First-principles data

Within BEEF-vdW on rescaled rev-vdW-DF2 geometries, Co substituting for one Cu atom at a depth of 1.8 Å in Cu(100) (remark: the same calculation in rev-vdW-DF2 missed its lab check on pure metals; its moment differs between functionals, so its structure may too; a lower magnetic state may have been missed) is found to have a substitutional formation energy referenced to ferromagnetic solid Co and to solid Cu of 0.65 eV.

Within ωB97M-V/SMD//B3LYP-D4, the second transition state in the aqueous cleavage of the Ge-O bond of Ge(GeH3)(OH)2-OGeH3 (a cluster model of germanium's native oxide) by F⁻ (3 further explicit waters, etchant at 1 mol/L, associative path; at this point: Ge-O breaks) is found to have a Wiberg bond order between the central Ge and the leaving O of 0.10, an IAO charge on the central Ge atom of 1.38 e and a leaving O atom charge (IAO) of -0.97 e.

The V_Zr–O complex in ZrB₂ (P6/mmm) (O coordinated by 2 B) was studied in r2SCAN (remark: not checked against measurements), where its binding energy Eb between the vacancy and the O interstitial (zero-point vibrations omitted, positive if binding is favourable) equals 1.68 eV and its vacancy trapping energy of interstitial oxygen with zero-point correction (positive when trapping is favorable) equals 1.71 eV.

A Ga atom (bonded to 2 C and Cl, and to O of the surface) of intact adsorbed GaMe2Cl on α-cristobalite SiO₂ (101) with silanol number αOH = 4.9 nm⁻² (single silanols) (coverage 0.61 × 10¹⁴ cm⁻²) was studied in PBEsol ΔSCF on r2SCAN+rVV10 geometries (remark: its lab check passed, but had no case like this; its calibration, in a metal, may not carry over), where its Ga 2p3/2 core ionization energy (relative to the vacuum level of the surface with no adsorbate, calibrated using one experimental peak) equals 1122.98 eV.

An O atom (bonded to 2 In, 1 Ga and 1 Zn; 3.43 Å from the defect) at an O vacancy holding two H (charge +2; as one H on metal and a hydroxyl; the missing O was bonded to 2 In and 1 Ga; nearest metals Ga at 1.8 Å, In at 2.1 Å, In at 2.5 Å, Ga at 2.9 Å and Zn at 3.1 Å) in amorphous In-Ga-Zn oxide (In:Ga:Zn = 2:3:1) was studied in r2SCAN (remark: not checked against measurements; a learned potential made the glass; without the cell's charged background, about 0.2 eV higher per unit of positive charge; with the core hole its sign may differ), where its initial-state chemical shift of the O 1s binding energy from its mean in the defect-free film equals 0.43 eV and its initial-state chemical shift of the O 1s XPS binding energy from the same atom's defect-free value equals 0.02 eV.

Within LAK with a full core hole on r2SCAN geometries, an O atom (neighbours Ga at 1.89 Å (which has 3 O), Zn at 1.98 Å (4 O), In at 2.09 Å (5 O); 2.6 Å from the defect) at an O vacancy (charge 0; the missing O was bonded to 2 In and 1 Ga; nearest metals Ga at 1.6 Å, In at 1.7 Å, In at 2.2 Å, Zn at 3.8 Å and In at 3.9 Å) in amorphous In-Ga-Zn oxide (In:Ga:Zn = 2:1:1) (1 eV broadening, energy scale calibrated to ZnO's measured peak) (remark: not checked against measurements; a learned potential made the glass) is found to have a X-ray absorption cross-section σ at O K-edge peak 1 of 4 of 0.67 Mb, an O K-edge XAS intensity at the top of peak 2 of 4 (as a cross section) of 0.80 Mb, an O K-edge XANES intensity at the top of peak 3 of 4 (as a cross section) of 0.92 Mb and a cross section at the 4th of 4 maxima in the O K-edge XANES of 0.44 Mb.

An O atom (bonded to 2 In and 2 Zn; 3.74 Å from the defect) at an O vacancy with one H 3.8 Å away (charge -1; as H on metal; the missing O was bonded to 1 Ga and 2 Zn; the metals nearest to the vacant site are In at 1.6 Å, In at 1.8 Å, Zn at 1.9 Å, Zn at 3.5 Å and In at 3.6 Å) in amorphous indium gallium zinc oxide with an atomic ratio of In:Ga:Zn = 5:1:3 was studied in HSE06 on r2SCAN geometries (remark: such values missed their lab check; a learned potential made the glass; it may ionize in a larger cell; metals trap two of the electrons, and in HSE06 such forms are almost never as stable as charge +1), where its electric quadrupole coupling constant C_Q of the O-17 nucleus equals -1.71 MHz.

near-interface O interstitial in the o-HfO₂(100)/a-SiO₂ stack (0.5 Å into the amorphous SiO2 from interface 1, bonded to 1 Hf + 1 O at charge +1, bonded to 1 Hf + 1 Si at charge -2, Fermi level at the VBM of orthorhombic HfO2, against O2 molecules) was studied in HSE06 (remark: one site in one model; not checked against measurements), where its ΔEf, charge state +1 equals -0.81 eV, its ΔEf, charge state 0 equals 1.27 eV, its ΔEf, charge state -1 equals 3.75 eV and its ΔEf, charge state -2 equals 5.29 eV.

Within harmonic transition-state theory on r2SCAN+rVV10//rev-vdW-DF2, the reaction acac* → CH3C(CH)O* + CH3CO* on Co/Si-terminated CoSi2(110) (acac: acetylacetonate) (remark: the same calculation in rev-vdW-DF2 missed its lab check on barriers) is found to have a log10 of the rate constant of the forward reaction in s⁻¹ at 200 °C of 7.2, a log10 of the rate constant of the forward reaction in s⁻¹ at 300 °C of 8.3, a log10 of the rate constant of the forward reaction in s⁻¹ at 400 °C of 9.1 and a common logarithm of the rate constant of the back reaction in s⁻¹ per site, at 300 °C and unit coverages of 5.4.

Within r2SCAN+rVV10, the reaction Ga(CH3)3(g) + NH2* → NH(Ga(CH3)2)* + CH4(g) (exchange with a surface group; the two bonds swap partners) at a surface In atom on InN(0001) with H background coverage around the reaction site (θ_H = 0.75 ML, neighbouring In site occupied by H, cell area 1.30 nm²) (remark: other bonds change too; the surface rearranged as it relaxed) is found to have a transition-state interatomic distance of the Ga–N bond made in the reaction of 1.97 Å, a transition-state interatomic distance of the C–H bond made in the reaction of 1.41 Å, a d(Ga–C) at the TS (bond cleaved) of 2.25 Å, a d(N–H) at the TS (bond cleaved) of 1.37 Å and a lower-bound estimate of the transition structure's imaginary frequency of 1476 cm⁻¹.

An ordered monolayer of the carboxylic acid C7H6O2 (R-COOH → RCOO* + ½ H2, R = phenyl) on bare Rh(111) (3.22 molecules per nm², 1 per cell) was studied in r2SCAN+rVV10 on rev-vdW-DF2 geometries (remark: this kind of calculation missed its lab check; such changes were mostly too negative), where its work function shift relative to the uncoated surface equals -1.53 eV.

The Co impurity on the (0001) surface of Ru (P6₃/mmc) (type-B close-packed step (triangular microfacet) of the unreconstructed (011̄9) vicinal face, alternating A and B steps at a mean spacing of 10.5 Å, Co coverage of one per 8.1 Å of step, with respect to Co replacing a first-layer Ru atom in the center of the terrace) was studied in LDA on rescaled PBEsol geometries (remark: not checked against measurements), where its relative energy of the solute on a step-edge Ru lattice site equals -0.16 eV, its substitutional site energy at a surface-layer Ru position at the step bottom equals 0.17 eV and its relative energy of the adatom-on-terrace configuration (additional Ru atom taken at the bulk energy per atom) equals 1.09 eV.